tetragonal RhZr2 (I4/mmm) was studied in r2SCAN+rVV10, where its width of the hyperbolic range of photon energy equals 0.00 eV, its chroma C* equals 3, its lightness L* equals 81, its redness a* equals 0.00, its yellowness b* equals 3 and its least plasma energy over polarisations equals 3.62 eV. tetragonal Ga2CuLiTe4 (I-4) was studied in DD-r2SCANH with spin-orbit coupling, where its excess of the least direct gap over the band gap by DD-r2SCANH equals 0.00 eV. monoclinic Pb2O4Se (C2/m) was studied in r2SCAN+rVV10, where its formation energy equals -1.2 eV/atom. Within r2SCAN, averaged at 300 K, orthorhombic ScOI (Pmmn) is found to have a mean hole mass of 0.92 mₑ. Within r2SCAN, K2SnO2 (Pbcn) is found to have a computed least direct gap of 2.80 eV. Within r2SCAN+rVV10, rhombohedral TlMgAs (R-3m) is found to have a formation energy of -0.4 eV/atom. Within r2SCAN, monoclinic Fe2Se3 (Cc) is found to have an electron effective mass of 3.66 m_e. orthorhombic HgRb2Se2 (Pbam) was studied in r2SCAN+rVV10, where its magnetic moment equals 0.0 μB/atom.